Within PBEsol on r2SCAN+rVV10 geometries, substitutional Sr_Zr defect at the (010) 180° domain wall of Pca2_1 ZrO2 (locally Pbca boundary, tetragonal motif reversed, polar layers not offset, defect with charge -2 at (0, 0, 0) in the paraelectric parent cell, 54 Å² of boundary per defect) (remark: not checked against measurements; uncorrected for its images' field, which can attract the wall) is found to have a binding energy of the defect to the domain wall, positive for attraction of 0.100 eV and an energy difference between the two domains (absolute value) of 0.000 eV.